Simulation summary

HSE06-D3(BJ)//r2SCAN+rVV10 gives the reaction C4H12NSi* + H2 → C4H13NSi + H* at a full inhibitor layer of bis(dimethylamino)dimethylsilane (bound by SiMe2(NMe2)2 + H* → SiC4H12N* + C2H7N; 3.1 per nm²) on amorphous Ta2O5 with 4.7 OH per nm² (1.27 nm² cell) (remark: r2SCAN+rVV10 missed its lab check on layers' densities and losses; from a constrained structure, not a true saddle; one patch of a glass that a learned potential made; the slab has a lower form) a transition-state energy relative to the adsorbed state of 2.45 eV and an ETS relative to the separated reactants of 2.41 eV.
rev-vdW-DF2//r2SCAN+rVV10 predicts that the reaction OH* + CF3COOH → O2CCF3* + H2O (surface group's replacement) on hydroxylated (001) surface of anatase TiO2, bearing 4.7 terminal OH groups per square nanometre (1.28 nm² cell) (remark: not checked against measurements; a higher saddle may lie on the way; the saddle covers only a later part of the step) has a forward reaction barrier from the adsorbed state of 0.23 eV, an ETS relative to separated reactants of -0.59 eV, an Eb,rev referenced to the adsorbed products of 0.01 eV and a maximum uphill energy along the full pathway through desorption, from any state to any later one of 0.88 eV.
optB88-vdW//r2SCAN+rVV10 gives the reaction N-H* + Ru(tmm)(CO)3 → N-Ru(CO)3(tmm·H)* (with one of the surface's NH2 pulled off it and onto the Ru in the product's settled form, so that the unit has no bond to the surface; Ru(tmm)(CO)3 = tricarbonyl(trimethylenemethane)ruthenium) on AlN(0001) with a mixed 3:1 NH2:NH3 termination, one group on every top Al atom (1.00 nm² cell) (remark: r2SCAN+rVV10 missed its lab check on barriers; a lower path may exist; other bonds change too; the polar slab has an unscreened field) a transition-state energy relative to the adsorbed state of 2.37 eV and an ETS relative to the separated reactants of 1.75 eV.
HSE06-D3(BJ)//r2SCAN+rVV10 with a ωB97M-V cluster correction predicts that the etch step (*Ge)(*Si)(*SiCl)SiCl + HCl(g) → (*Ge)(*SiCl)SiCl2 + *SiH (HCl breaking the Si-Si back bond; Ge in place of one of the site's Si neighbours) on chlorine-passivated Si(100)-2×1 surface with one chlorine atom on each dimer atom (1.18 nm² cell) (remark: r2SCAN+rVV10 missed its lab check on barriers; a higher saddle may lie on the way) has a ΔE‡ relative to the adsorbed reactants of 1.84 eV, a TS energy relative to isolated reactants of 1.69 eV, a reverse barrier of 1.63 eV and an effective activation energy Ea,eff (greatest rise from any state to any later state) of 1.84 eV.
HSE06-D3(BJ)//r2SCAN+rVV10 predicts that the reaction C2H4(g) → C2H4* (addition to dangling bonds; one C atom bonds to the bare site) at a bare C atom at a step's edge on otherwise hydrogen-terminated 4H-SiC(0001) surface with steps one bilayer high (a neighbouring C bears H, 2.62 nm² cell) (remark: r2SCAN+rVV10 missed its lab check on barriers) has a forward reaction barrier from the adsorbed state of 0.34 eV, an ETS relative to separated reactants of 0.03 eV, a reverse barrier of 0.71 eV and a ΔE‡_overall, largest rise from any state to a subsequent one of 0.34 eV.
ωB97M-V//r2SCAN+rVV10 gives the reaction C6H13S* + H2O → HexSH + OH* at a full inhibitor layer of hexanethiol (bound by HexSH + OH* → C6H13S* + H2O; 4.2 per nm²) on OH-terminated amorphous HfO2 (6.7 OH nm⁻²) (1.19 nm² cell) (remark: r2SCAN+rVV10 missed its lab check on layers' densities and losses; one patch of a glass that a learned potential made) a transition-state energy relative to the adsorbed state of 1.20 eV, an ETS relative to the separated reactants of 0.42 eV, a reaction energy from the separated reactants to the adsorbed products of 0.30 eV, a reaction energy to the fully separated products, referenced to the separated reactants of 0.59 eV and a byproduct desorption energy, E_des of 0.29 eV.
HSE06-D3(BJ)//r2SCAN+rVV10 predicts that the etch step (*N)2(*NH)SiF + HCl(g) → (*N)(*NH)SiClF + *NH (HCl breaking the Si-N back bond (to *N)) on β-Si3N4(0001) with 6.0 OH and 6.0 NH per nm² (1.50 nm² cell) (remark: r2SCAN+rVV10 missed its lab check on barriers; the surface is metastable, as it has a lower form) has a ΔE‡ relative to the adsorbed reactants of 1.58 eV, a TS energy relative to isolated reactants of 1.28 eV, a reverse activation barrier measured from an intermediate state of 0.17 eV and an effective activation energy Ea,eff (greatest rise from any state to any later state) of 1.58 eV.
r2SCAN+rVV10 gives the reaction RuO4 → RuO3* + O* (dissociative adsorption) on clean Cu(111) (0.88 nm² cell) (remark: this method missed its lab check on barriers; a higher saddle may lie on the way; a structure isn't fully relaxed; the saddle covers only a later part of the step) a forward reaction barrier from the adsorbed state of 0.75 eV, an ETS relative to separated reactants of -2.87 eV and a reverse barrier of 0.14 eV.
optB88-vdW//r2SCAN+rVV10 gives the reaction Ru(PhEt)(Et-chd) → Ru(PhEt)* + Et-chd (Ru(PhEt)(Et-chd) = (1-ethyl-1,4-cyclohexadiene)(ethylbenzene)ruthenium) on amorphous WO3 with an OH density of 4.1 nm⁻², as a model of native W oxide (1.46 nm² cell) (remark: r2SCAN+rVV10 missed its lab check on barriers; a lower path may exist; an electron probably moves on adsorption; crowded by its periodic images; from a constrained structure, not a true saddle; may be too low, as electrons probably enter the slab's coarsely sampled conduction band; one patch of a glass that a learned potential made; the adsorbed molecule is an ion) a transition-state energy relative to the adsorbed state of 1.01 eV.
optB88-vdW//r2SCAN+rVV10 gives the reaction Zr(NMe2)4 → Zr(NMe2)3* + NMe2* (Zr(NMe2)4 = tetrakis(dimethylamido)zirconium) on clean Ru(0001) (1.01 nm² cell) (remark: r2SCAN+rVV10 missed its lab check on barriers; crowded by its periodic images) a transition-state energy relative to the adsorbed state of 0.62 eV and an ETS relative to the separated reactants of -2.71 eV.
optB88-vdW//r2SCAN+rVV10 gives the reaction AsH3 → AsH2* + H* (with the H going to the surface's O, opening one of the surface's Si-O bonds) on methylated amorphous SiO2 with 2.8 × 10¹⁴ Si-CH3/cm² and 1.4 × 10¹⁴ OH/cm² (SiOCH model) (1.45 nm² cell) (remark: r2SCAN+rVV10 missed its lab check on barriers; a lower path may exist; one patch of a glass that a learned potential made; the slab may have a lower form) a transition-state energy relative to the adsorbed state of 2.71 eV and an ETS relative to the separated reactants of 2.25 eV.
rev-vdW-DF2//r2SCAN+rVV10 gives the reaction SiMe3(NMe2) → SiMe3* + NMe2* (dissociative adsorption) on bare wurtzite ZnO(10-10) (1.34 nm² cell) (remark: r2SCAN+rVV10 missed its lab check on barriers) a forward reaction barrier from the adsorbed state of 0.73 eV and an ETS relative to separated reactants of -0.71 eV.
RPBE//r2SCAN+rVV10 predicts that the reaction Ru(tmm)(CO)3 → Ru(tmm)(CO)2* + CO* (with further changes of bonds; Ru(tmm)(CO)3 = tricarbonyl(trimethylenemethane)ruthenium) on bare NiSi(010) slab cut from the Pnma cell with b as its shortest edge (1.13 nm² cell) (remark: r2SCAN+rVV10 missed its lab check on barriers; a lower, reacted state exists; the adsorbed molecule has a nearly broken bond; the slab has a lower form) has a transition-state energy relative to the adsorbed state of 0.62 eV.
RPBE//r2SCAN+rVV10 gives the reaction (O)2Sn(NMe2)2* + H2O → (O)2Sn(NMe2)(OH)* + HNMe2 (co-reactant's ligand exchange; following O-H* + Sn(NMe2)4 → O-Sn(NMe2)3* + HNMe2 and then O-H* + O-Sn(NMe2)3* → (O)2Sn(NMe2)2* + HNMe2; the grafted Sn is bonded to two O of the surface) on hydroxylated rutile SnO2(110) with 4.7 terminal OH and 4.7 bridging OH per nm² (1.29 nm² cell) (remark: r2SCAN+rVV10 missed its lab check on barriers; a lower path may exist; sensitive to the slab's thickness; the starting fragment isn't quite the equation's) a forward reaction barrier from the adsorbed state of 0.53 eV, an ETS relative to separated reactants of 0.31 eV, an Eb,rev referenced to the adsorbed products of 0.76 eV and a maximum uphill energy along the full pathway through desorption, from any state to any later one of 0.53 eV.
optB88-vdW//r2SCAN+rVV10 predicts that the reaction C4H7O2* + H* → nPrCOOH at a full inhibitor layer of butanoic acid (bound by nPrCOOH + OH* → C4H7O2* + H2O; 4.5 per nm²) on OH-terminated amorphous Al2O3 (7.2 OH nm⁻²) (1.11 nm² cell) (remark: r2SCAN+rVV10 missed its lab check on layers' densities and losses; one patch of a glass that a learned potential made; the slab has a lower form) has an Ea of 1.26 eV and an energy of reaction to the adsorbed products of 0.99 eV.
RPBE//r2SCAN+rVV10 predicts that the reaction Ti(NMe2)4 → C8H23N4Ti* + H* (by C-H scission; Ti(NMe2)4 = tetrakis(dimethylamido)titanium) on clean W(110) (1.13 nm² cell) (remark: r2SCAN+rVV10 missed its lab check on barriers) has a transition-state energy relative to the adsorbed state of 0.39 eV and an ETS relative to the separated reactants of 0.29 eV.
rev-vdW-DF2//r2SCAN+rVV10 predicts that the reaction MoF6 → MoF5* + F* (dissociative adsorption) on bare TiN(100) facet (1.16 nm² cell) (remark: r2SCAN+rVV10 missed its lab check on barriers; a higher saddle may lie on the way; a structure isn't fully relaxed; its electronic state is in doubt; the path was followed in a higher electronic state) has a forward reaction barrier from the adsorbed state of 0.36 eV, an ETS relative to separated reactants of -3.61 eV and a reverse barrier of 2.14 eV.
r2SCAN+rVV10 gives the reaction CF3C2H4SH → C3H4F3S* + H* (by S-H scission) on clean Mo(110) (1.12 nm² cell) (remark: this method missed its lab check on barriers) a transition-state energy relative to the adsorbed state of 0.18 eV and an ETS relative to the separated reactants of -1.73 eV.
HSE06-D3(BJ)//r2SCAN+rVV10 with a CCSD(T) cluster correction gives the etch step (*Ge)SiHF2 + HCl(g) → *GeH + SiHClF2(g) (HCl breaking the last Si-Ge back bond) on slab of Ge(111) whose top-layer atoms are each capped with one H (1.25 nm² cell) (remark: r2SCAN+rVV10 missed its lab check on barriers) a ΔE‡ relative to the adsorbed reactants of 1.65 eV, a TS energy relative to isolated reactants of 1.45 eV and a reverse activation barrier with respect to the adsorbed final state of 2.34 eV.
ωB97M-V//r2SCAN+rVV10 gives the reaction SiH4(g) + Cl* → H* + SiH3Cl(g) (exchange with a surface group; the two bonds swap partners) at a surface Si atom on Cl-covered Si0.5Ge0.5(001)-2×1, strained to the lattice of Si (−2.0%) (2.36 nm² cell) (remark: not checked against measurements; one random arrangement of the alloy) a forward reaction barrier from the adsorbed state of 1.58 eV, an ETS relative to separated reactants of 1.43 eV, an Eb,rev referenced to the adsorbed products of 1.62 eV and a maximum uphill energy along the full pathway through desorption, from any state to any later one of 1.58 eV.
r2SCAN+rVV10 predicts that the etch step *ReF3 + *F → ReF4(g) (the Re is an adatom, and takes F from the terrace) on Re(0001) with a terrace F coverage of 1.0 nm⁻² (1.05 nm² cell) (remark: not checked against measurements; a higher saddle may lie on the way) has an Ea of 0.90 eV and a reverse barrier height referenced to the adsorbed products of 0.38 eV.
r2SCAN+rVV10 predicts that the reaction NH2* + H* → NH* + H2(g) (elimination from an adsorbed fragment; the group's H leaves with the other site's H) at two neighbouring top atoms (Ga-NH2 and Ga-H) on otherwise H-covered GaN(0001) (H on three top atoms in four, 1.05 nm² cell) (remark: not checked against measurements; the surface rearranged as it relaxed) has an Ea of 1.93 eV and an Eb,rev referenced to the adsorbed products of 0.69 eV.
r2SCAN+rVV10 predicts that the reaction P (adatom) + Sb (top layer) → P (top layer) + Sb (adatom) (an adatom's exchange into the top layer) on clean GaSb(110) (1.58 nm² cell) (remark: not checked against measurements; a lower path may exist) has an Ea of 0.55 eV and a reverse barrier of 0.74 eV.
r2SCAN+rVV10 gives the reaction HfCl4 → HfCl3* + Cl* (dissociative adsorption) on bare monoclinic ZrO2(-111) (1.33 nm² cell) (remark: this method missed its lab check on barriers; a lower path may exist) a forward reaction barrier from the adsorbed state of 0.85 eV, an ETS relative to separated reactants of -2.57 eV and a reverse barrier of 0.47 eV.